1. single As-for-Si substitution in the terminating Si plane of ZrSi2(021), c shortest, b longest axis (c < a < b): BEEF-vdW on rescaled rev-vdW-DF2 geometries (remark: the same calculation in rev-vdW-DF2 missed its lab check on pure metals) substitution energy (As taken from gaseous AsH3 minus 3/2 H2, Si returned to solid Si) -1.85 eV, segregation energy (from the like site 5.6 Å deep, negative if this site is favored) -1.32 eV
2. wurtzite-structure ZnS with 33.3% of its cation sites occupied by Cd, zero stress, one Zn32Cd16S48 SQS supercell, coherent switching path through the planar layered-hexagonal structure: HSE06 on r2SCAN+rVV10 geometries calculated band gap (at the transition state) 2.5 eV
3. bare (010) face of beta-Ga2O3, surface Ga atom (bonded to 3 O, and to O of the adsorbate; 0.1 Å below the adsorbate-free surface's top heavy atom) beside intact adsorbed EtOH, adsorbed at an areal density of 0.73/nm²: r2SCAN on r2SCAN+rVV10 geometries (remark: the surface is metastable, as it has a lower form) Bader charge of Ga (ground state) 1.88 e, Bader charge of Ga (with the core hole, counting its charge) 2.28 e
4. hydroxylated (001) surface of monoclinic HfO2 with 7.6 bridging OH per nm², recoil ejection of H from the surface, 1.06 nm² slab at 0 K, outermost H with 1 bond to substrate O, launched at 6.641 eV along the outward normal, single run: r2SCAN molecular dynamics rise of the H (at 1.57 fs) 0.53 Å, rise of the H (at 3.53 fs) 1.04 Å, rise of the H (at 6.69 fs) 1.54 Å, rise of the H (at 11.82 fs) 2.03 Å, rise of the H (at 17.66 fs) 2.55 Å
5. electron-impact ion-pair formation from gas-phase MoF5(NiPr2) yielding MoF5⁻ and rearranged NiPr2⁺: B2GP-PLYP-D3(BJ)//ωB97X-D3(BJ) (remark: not checked against measurements) thermochemical threshold energy at 0 K 3.73 eV
6. adsorbate-free In2O3(111) in the bixbyite structure, Cl atom (bonded to O of the surface) of reacted Cl2 (split into Cl (on O) and Cl (on In)), adsorbed at an areal density of 0.56/nm²: r2SCAN on r2SCAN+rVV10 geometries (remark: other products may be lower; less sure, as electrons probably drifted into a level that the hole pulls down) Bader charge of Cl (with the core hole, counting its charge) 0.55 e, adsorbate's gain of Bader electrons with the core hole (which overstates the charge transfer) 0.63
7. wurtzite AlN (space group P63mc), vanadium (V, which isn't a vacancy) on Al's site, charge 0, spin 1, about C3v symmetry, nucleus: Al with 4 N at 1.88 to 1.90 Å, 3.13 Å from the atom with the most spin, mean of 6 alike: r2SCAN on HSE06 geometries (remark: the isotropic part lacks core polarization) isotropic ²⁷Al hyperfine coupling a 8.84 MHz, axial ²⁷Al hyperfine coupling b (A∥ = a + 2b) 0.83 MHz
8. TaN (space group P-62m), Bi migration by the vacancy mechanism, on Ta's site, paired with a vacancy of Ta: PBEsol on r2SCAN geometries (remark: the same calculation in r2SCAN missed its lab check; may not be converged with the cell's size) activation energy of diffusion at a fixed vacancy concentration 4.71 eV
9. rearranged form of amorphous Al2O3 with F, recoil ejection of F from the surface, kick along the outward normal to the F atom, which has 2 F-Al bonds to the surface and lies 1.58 Å below the highest atom, 1.11 nm² cell at 0 K: r2SCAN molecular dynamics (remark: not checked against measurements; a learned potential made the glass) threshold recoil energy 9.12 eV, ratio of the threshold recoil energy to the frozen-atom removal energy 1.19
10. aqueous [Bi(C3H4N2)2(H2O)6]³⁺ ion, distorted dodecahedral, singlet, ligand bound by 2 ring N, protonated at ring N ×2; ligand, in any protonation state: pyrazole: ωB97M-V/SMD//B3LYP-D4 with no outer waters intrinsic atomic orbital charge on Bi 1.75 e, mean intrinsic atomic orbital charge per pyrazole ligand 0.25 e, mean intrinsic atomic orbital charge per water ligand 0.12 e, intrinsic atomic orbital charge on the most positive H 0.435 e
11. 2nd TS for Si-O cleavage with H2F3⁻(aq) as the etching species and the Si(OSiH3)(OH)2-OH cluster standing in for SiO2, 3 further explicit waters, etchant at 1 mol/L, associative path; at this point: Si-O breaks: ωB97M-V/SMD//B3LYP-D4 Si-O Wiberg bond order (bond to the leaving group) 0.22, intrinsic atomic orbital charge on the central Si 1.94 e, intrinsic atomic orbital charge on the leaving O -0.76 e
12. single Ga adatom on Cl-terminated Si(111) (one Cl per surface Si atom): rev-vdW-DF2 (remark: the same calculation in r2SCAN+rVV10 missed its lab check on barriers) hopping diffusion barrier in the easiest direction 0.136 eV
13. Ni2Si (space group Pnma), interstitial Ni: PBEsol + transition-state theory with r2SCAN vibrations (remark: the same calculation in r2SCAN missed its lab check on diffusion in compounds) log10 of the defect's own diffusion coefficient in cm²/s at 300 °C (along b) -4.9
14. gaseous Si(OtBu)2, name: bis(tert-butoxo)silicon: G0W0@ωB97X-D3(BJ)//ωB97X-D3(BJ) (remark: not checked against measurements) binding energy of occupied level 18 (counted from the highest, with levels of like energy grouped) 22.5 eV, binding energy of occupied level 19 (counted from the highest, with levels of like energy grouped) 25.1 eV, binding energy of occupied level 20 (counted from the highest, with levels of like energy grouped) 30.7 eV
15. reaction Al(acac)Cl2* → Al(acac)Cl* + Cl* on Al-terminated Ni2Al3(10-11), acac: acetylacetonate: rev-vdW-DF2 (remark: this method puts whole depositions too far uphill) reaction energy (each species adsorbed separately) -0.27 eV
16. H2O_ads + Br_ads → HBr_ads + OH_ads on mixed Mo/Si-terminated tetragonal MoSi2(110): rev-vdW-DF2 O-H distance in the transition state (breaking bond) 2.79 Å, H-Br distance in the transition state (forming bond) 1.45 Å, magnitude of the transition state's imaginary frequency (rigid slab) 132 cm-1, net Bader charge on the adsorbate in the transition state -0.78 e, zero-point correction to the forward barrier -0.11 eV
17. dissociation of adsorbed Ir(CH2CHCH2)3 into adsorbed Ir(CH2CHCH2)2(CH2CHCH) and H on NH-precovered Ir(211) (7.7 NH per nm²), supercell area of 1.82 nm²: harmonic transition-state theory on RPBE//rev-vdW-DF2 (remark: the layer rearranges into a higher form than its reference, and a lower one may exist; may be too fast, as any rise to the separated fragments isn't counted; the reactant is unbound in this method, so this means little) log10 of the forward rate constant in s⁻¹ (200 °C) 9.6, log10 of the forward rate constant in s⁻¹ (300 °C) 10.1, log10 of the forward rate constant in s⁻¹ (400 °C) 10.5
18. gas-phase dissociative ionization e⁻ + CoCp(CO)(OH2) → CoCp(CO) + H2O⁺ + 2 e⁻: PBE0-D3(BJ)//ωB97X-D3(BJ) (remark: not checked against measurements; a ground state's spin is unsure) thermochemical threshold energy at 0 K 12.68 eV
19. A-La2O3, F_O–Hf_La center, charge -1, spin 1/2, on the O site with 6 La at a mean 2.73 Å, about C1 symmetry, nucleus: La with 6 O at 2.35 to 2.91 Å and 1 F at 2.76 Å, with the most spin: r2SCAN on HSE06 geometries (remark: the cell is far too small for this state; the isotropic part lacks core polarization) isotropic ¹³⁹La hyperfine coupling a 47.4 MHz, axial ¹³⁹La hyperfine coupling b (A∥ = a + 2b) 8.15 MHz
20. aqueous half-reaction [VOF2(H2O)3] + e⁻ ⇌ [VF2(OH)2(H2O)2]⁻: r2SCAN-D4/SMD//B3LYP-D4 with 12 explicit outer waters (remark: the method's mean absolute error on like measurements is 0.30 V) standard reduction potential vs SHE -0.27 V
21. NC4H8⁻ formation from BCl2(NC4H8) by gas-phase DEA with loss of neutral BCl2, ligand: pyrrolidino: PBE0-D3(BJ)//ωB97X-D3(BJ) (remark: not checked against measurements) thermochemical threshold energy at 0 K 4.80 eV
22. supported Pd_6 on the bare CoSi2(111) surface terminated by the Si-Co-Si trilayer, most stable configuration found, no reaction with the surface: r2SCAN+rVV10 (remark: this method missed its lab check; a larger cell may hold a lower, longer shape; this method wrongly makes the bulk metal magnetic; the flat form isn't level) energy per atom relative to the bulk metal -0.52 eV
23. Al(C2H5)F2* on Al-terminated NiAl(100): rev-vdW-DF2 (remark: this method missed its lab check on binding energies) harmonic free energy of adsorption at 10 Pa (200 °C) -1.19 eV, harmonic free energy of adsorption at 10 Pa (300 °C) -0.92 eV, harmonic free energy of adsorption at 10 Pa (400 °C) -0.65 eV
24. a-InZnO (In:Zn = 1:5), O atom (bonded to 2 In and 2 Zn; 3.06 Å from the defect) at an O vacancy (charge 0; the missing O was bonded to 2 In and 2 Zn; nearest metals In at 1.2 Å, Zn at 2.0 Å, In at 2.5 Å, Zn at 2.7 Å and Zn at 3.6 Å): DFT-r2SCAN (remark: such values missed their lab check; a learned potential made the glass; the sign means little, as η is near 1) quadrupole coupling C_Q of ¹⁷O 1.84 MHz, field-gradient asymmetry η 0.90
25. anatase TiO2 (space group I41/amd), Ni on Ti's site, charge -2, spin 1, about D2d symmetry, nucleus: Ni with 6 O at 2.01 to 2.09 Å, part of the defect and with the most spin: PBEsol on HSE06 geometries (remark: transition-metal guests' couplings missed their lab check; much of the isotropic part may be the PAW potential's error; the orbital term is left out, and may be large) isotropic ⁶¹Ni hyperfine coupling a 55.2 MHz
26. shorted capacitor of polar (Pca21) Hf0.5Zr0.5O2 (001) on Ti-ended TiN(111) and under W(110), 8 cation planes thick, ordered alloy, rock-salt TiN and bcc W strained to fit the film, abrupt single-domain model, polarization counted from cubic fluorite, polarized toward the top interface: r2SCAN+rVV10 (remark: not checked against measurements) out-of-plane electric field in the film (negative if it opposes the polarization) 5.5 MV/cm
27. (101) surface of α-cristobalite SiO2 bearing 2.4 trimethylsiloxy and 2.4 OH groups per square nanometer, C atom (in a molecule with no bond to the surface; bonded to H and 2 N; C-N 1.32 to 1.35 Å) of intact adsorbed 1,2,4-triazole, adsorbed at an areal density of 0.61/nm²: r2SCAN ΔSCF on r2SCAN+rVV10 geometries (remark: its lab check passed, but had no case like this; one of several forms of this termination) core-level C 1s binding energy (from the vacuum level of the adsorbate-free surface, calibrated to one measured line) 291.23 eV
28. pristine Mo(110), band of the bend of CH bonded to two C and two Mo (mixed with the C-C stretch of CH bonded to two C and two Mo; the 3rd highest in wavenumber of 7 such; 2 modes per cell) at the reacting site before the step C5H5* + H* → CpH (earlier: CpH dissociates at a bond to H), 1.1 nm² surface cell: r2SCAN+rVV10 (remark: not checked against measurements) infrared intensity (per cell, field normal to the surface) 0.2 km/mol
29. Si in bcc W (at the Σ3 (110) twist GB), boundary loaded with 1.17 solute atoms per nm²: DFT-PBEsol (remark: the same calculation in r2SCAN missed its lab check) segregation energy from its most stable site in bulk W (negative if bound) (most stable site) -0.27 eV
30. a-GaZnO (Ga:Zn = 5:1), Ga atom (bonded to 4 O; 3.98 Å from the defect) at interstitial H (charge +1; as a hydroxyl; nearest metals Ga at 2.3 Å, Ga at 2.8 Å, Ga at 2.9 Å, Zn at 2.9 Å and Ga at 3.1 Å): DFT-r2SCAN (remark: such values missed their lab check; a learned potential made the glass) quadrupole coupling C_Q of ⁷¹Ga 30.2 MHz, field-gradient asymmetry η 0.28
31. amorphous oxide with a metal composition of In:Ga:Zn = 3:1:2, O atom (neighbours Zn at 1.87 Å (which has 4 O), Zn at 1.93 Å (4 O), Zn at 1.93 Å (4 O), In at 2.29 Å (4 O); 2.53 Å from the defect) at an O vacancy with one H 2.8 Å away (charge -1; as H on metal; the missing O was bonded to 1 In, 1 Ga and 2 Zn; the metals nearest to the vacant site are Ga at 1.5 Å, In at 1.8 Å, Zn at 2.7 Å, Zn at 2.9 Å and Zn at 3.0 Å): DFT-r2SCAN (remark: such values missed their lab check; a learned potential made the glass; it may ionize in a larger cell; metals trap two of the electrons, and in HSE06 such forms are almost never as stable as charge +1) quadrupole coupling C_Q of ¹⁷O 1.73 MHz, field-gradient asymmetry η 0.50
32. hydroxylated rutile SnO2(110), with 4.7 terminal OH and 4.7 bridging OH per nm², ordered monolayer of the aminosilane C14H16F17NSi (O-H* + R-SiMe2(NMe2) → O-SiMe2R* + HNMe2, R = 1H,1H,2H,2H-perfluorodecyl): BEEF-vdW on rev-vdW-DF2 geometries (remark: this kind of calculation missed its lab check; sensitive to the slab's thickness) packing density with the lowest energy per molecule (out of 2.33 and 3.11) 2.33 molecules/nm²